Calculated properties

At the r2SCAN+rVV10 level, a (11-26) slab of NaMo2(PO4)3 (R-3c, No. 167) (remark: perhaps lowered by a distortion) shows a γ_surf of 1.15 J m-2.
According to r2SCAN+rVV10, the (010) surface of PdGaF7 (Cmcm) has a depth of the conduction band minimum below the vacuum level in semilocal DFT of 8.83 eV and a semilocal ionisation potential IP = E_vac − E_V of 9.86 eV.
According to DFT-r2SCAN, ordered inverse spinel Mg2MnO4 has a magnetization M of 0.00 μB/atom.
At the DFT-r2SCAN level, the (331) surface of AcSCl (F-43m) shows a γ_surf of 0.49 J m-2.
At the DFT-r2SCAN level, Cu5Sn2S7 (C2, No. 5) shows a mass per unit volume of 4.74 g/cm3, a formation energy ΔE_cp relative to the most competing phases of 2 meV/atom, an atomization energy per atom of 3.77 eV per atom and an electronic DOS g(E_F) of 0.37 per eV per atom.
At the r2SCAN+rVV10 level, the (10-1) surface of Al2Te3 (Cc) shows a γ_surf of 0.49 J m-2.
According to DFT-HSE06, TlScTe2 (R-3m, No. 166) has a computed bandgap of 0.51 eV.
According to DFT-r2SCAN, a (0001) slab of Ni8Al7Sn2 (P-3m1, No. 164) (nonmagnetic calculation) has an electron work function of 4.62 eV.
According to HSE06 with spin-orbit coupling where it matters, at 300 K, BaMg2CdAl2Ge2O10F2 (C2, No. 5) (carriers: electrons) has a conduction-band DOS effective mass from HSE06 of 0.42 mₑ.
At the DFT-r2SCAN level, a (012) slab of Cs2Li3WAs3Se (Pc, No. 7) shows a γ_surf of 0.39 J m-2.
At the DFT-r2SCAN level, CeTh6HfO16 (F-43m, No. 216) shows an ε_elec from r2SCAN of 4.80.
At the DFT-r2SCAN level, ScAu2Ga (P63/mmc, No. 194) shows a magnetization M of 0.00 μB/atom.